DFT results

Task: estimate the r²SCAN result for Ru2Co3Rh in Pmm2 (remark: doubtful: two programs disagree under PBEsol).
Answer: electron spin polarization in an energy window around E_F -32.93 %

Q: What does GGA-PBEsol give for Eu2MgZnAl6 in C222 (biaxially strained by +3% in the (100) plane)?
A: The electron spin polarization in an energy window around E_F is 68.84 %, the maximum local spin moment is 6.812 μB, the total energy per atom referenced to zero strain is 15.24 meV/atom and the mean in-plane stress σ_∥ (positive = tensile) is 3.769 GPa.

Task: estimate the r²SCAN result for Mn3Cr5Fe3Si5 in R3m (remark: doubtful).
Answer: electron spin polarization in an energy window around E_F 36.77 % and maximum local spin moment 2.989 μB

Q: What does mBEEF give for Ba2RuPbS6 in P4/mmm (at 2 GPa) (remark: doubtful)?
A: The electron spin polarization in an energy window around E_F is -54.80 %.

Q: What does GGA-PBEsol give for Ir4Fe in R-3m?
A: The electron spin polarization in an energy window around E_F is -4.33 %.

Task: estimate the r²SCAN result for Pt10FeNi in P2/m (remark: not the ground state).
Answer: electron spin polarization in an energy window around E_F -16.43 %

Q: What does GGA-PBEsol give for CaCoO2 in P4/mmm (at 4 GPa)?
A: The electron spin polarization in an energy window around E_F is -73.57 % and the maximum local spin moment is 1.512 μB.

Task: estimate the r2SCAN+rVV10 result for V2Sn2S7Se in P3m1 (at 1 GPa).
Answer: electron spin polarization in an energy window around E_F 85.11 % and maximum local spin moment 1.382 μB